First-principles data

When the reaction O-Zr(NMe2)(OH)2* + H2O → O-Zr(OH)3* + HNMe2 (co-reactant's ligand exchange; following O-H* + Zr(NMe2)4 → O-Zr(NMe2)3* + HNMe2 and then O-Zr(NMe2)3* + H2O → O-Zr(NMe2)2(OH)* + HNMe2 and then O-Zr(NMe2)2(OH)* + H2O → O-Zr(NMe2)(OH)2* + HNMe2; the grafted Zr is bonded to one O and one OH of the surface) on (101) surface of α-cristobalite SiO2 with 4.9 Q³ silanols per nm² (cell area 1.63 nm²) is calculated with r2SCAN+rVV10 (remark: charges from the smooth valence density), the Bader charge of the reacting Zr atom at the transition state is 2.65 e, the Bader charge of the reacting N atom at the transition state is -1.29 e, the Bader charge of the reacting O atom at the transition state is -1.33 e and the Bader charge of the reacting H atom at the transition state is 0.62 e.